Computed values

Compound & Space group & Theory & Lowest Γ-point optical phonon frequency (r2SCAN, negative if imaginary) [1/cm] & r2SCAN wavenumber of the highest optical mode at Γ excluding the non-analytical term [1/cm] & min. cell-doubling phonon freq. (r2SCAN, imaginary as negative) [1/cm] & Largest-magnitude imaginary frequency in the r2SCAN phonon spectrum (shown as negative, 0 if none) [1/cm] & Phonon cutoff frequency from r2SCAN [1/cm] & r²SCAN mean phonon frequency [1/cm] \\
\hline
Au$_{3}$GaAl$_{8}$ & Pm-3m, no. 221 & r2SCAN, harmonic & 88 & 356 & 43 & 0 & 356 & 210 \\